Calculated properties

Pb2TiRuO6 (P4/mmm, #123) was studied in GGA-PBEsol (remark: doubtful), where its net magnetization equals 0.0 Bohr magnetons per atom.
Within GW (G0W0@PBEsol), SnGeSi2O8 (P2/m, #10) is found to have a calculated energy gap of 4.2 eV.